DFT results

[PBEsol] AlGa3O8Zn2 (R-3m): volume = 10.2 Å³/atom
[MACE-MPA-0 (machine-learned potential)] Al2SbBi (R3m): volume = 31.4 Å³/atom
[vdW-DF-cx] C4Si3Sn (P3m1): volume = 12.0 Å³/atom
[PET-OMAD-S (machine-learned potential)] CaGeIn (P-62m): lowest optical phonon at the zone centre (negative if imaginary) = 62.68 cm⁻¹
[mBJ] YF3 (Pnma), +3% biaxial strain in the (001) plane: calculated band gap = 8.89 eV
[SCAN] GaPb3 (P63/mmc), +3% biaxial strain in the (0001) plane (remark: doubtful): energy relative to the unstrained cell = 11.70 meV/atom
[PBE0@PBE] C2GeSi (P-6m2), +1.5% biaxial strain in the (0001) plane, other dimensions held: calculated smallest direct gap = 2.834 eV
[PBE] Au3Cu3In2Sn (P3m1): density of states within about 0.2 eV of the Fermi level = 0.360 states/eV per atom
[SevenNet-0 (machine-learned potential)] Al2AsGaSb2 (P3m1), -2.25% biaxial strain in the (0001) plane, other dimensions held: energy relative to the unstrained cell = 10.37 meV/atom, mean in-plane stress, positive in tension = -2.780 GPa
[PET-MAD-S 1.6 (machine-learned potential)] Ge2SSe3 (C2), +1.6% uniaxial strain along [001], other dimensions held: lowest optical phonon at the zone centre (negative if imaginary) = 61.02 cm⁻¹
[PBE] Mn2GaB2 (Cmmm): formation energy = -0.31 eV/atom
[LDA] AgAl6Cu (P4/mmm), +1.6% biaxial strain in the (001) plane, other dimensions held: mean distance to the nearest neighbour = 2.767 Å, shortest distance from Cu to its first shell of neighbours = 2.760 Å, longest distance from Cu to its first shell of neighbours = 2.826 Å